Compound  System  Method  Remark  Result
unsupported 6-cation-layer HfO2 (010) slab cleaved from the monoclinic P21/c phase  with 1 H2O taken up on each face per 26 Å² cell  r²SCAN+rVV10  this method missed its lab check  γ_surf (mean of both faces, relative to the crystal and free H2O at 0 K) 0.83 J/m^2; E_ads per H2O on the clean slab (negative if exothermic) -1.583 eV
free-standing (112) slab of tetragonal (P42/nmc) ZrO2 with 8 cation layers  indexed on a 3.6 × 3.6 × 5.2 Å cell, bare  r²SCAN on r²SCAN+rVV10 geometries  not checked against measurements; it may have no barrier to the lower form; only metastable  γ_surf (mean of both faces) 1.71 J/m^2; E_rel (reference: bulk monoclinic P21/c) 573.8 meV per cation; absolute electrostatic potential energy difference between the vacuum regions on either side of the slab 0.03 eV